Calculated properties

| crystal | space group | system | theory | remark | result |
|---|---|---|---|---|---|
| GaAlS3 | C2/m | (001) surface, 13.5 Å film | r2SCAN | - | E_vac − E_CBM 4.9 eV |
| Pb₃Se₂Te | C2/c, #15 | (010)-oriented surface, 6.6 Å thin film | AM05 | doubtful: it includes the strain energy of another functional's geometry | surface energy σ 0.5 J/m^2 |
| Ga₂NAs | Pmn2₁, #31 | (100)-oriented surface, 7.1 Å thin film | r2SCAN+rVV10 | - | E_vac − E_CBM 4.0 eV |
| Al₂PAs | R3m, #160 | neutral Al-on-As antisite defect, +1.2% biaxial strain in the (0001) plane (cubic {111}), 28-atom supercell | PBEsol | doubtful | calculated largest E_g near the Fermi energy 0.473 eV |
| hexagonal gadolinium(III) oxide | P3̄m1, #164 | (0001)-oriented surface, 17.9 Å thin film | PBE | - | magnetization M 2.8 μ_B/atom |
| BeSiP2 | R3m | (11-20) surface, 10.8 Å film | PBEsol | - | nearest-neighbor distance averaged over all atoms 2.149 angstrom; z_max − z_min of the slab's atomic positions 9.621 angstrom; closest atom–atom distance 2.067 angstrom |
| Zn₄SSeTe₂ | P3m1, #156 | B replacing Zn (next to 1 S and 3 Te), 1 out of 16 | PBE | doubtful | net μ_spin per cell 0.417 μ_B; largest local spin magnetic moment μ_spin 0.024 μ_B |
| Ge₄SSe₃ | Pm, #6 | - | PBEsol | - | harmonic average of the effective mass of holes over crystal directions 0.624 m₀ |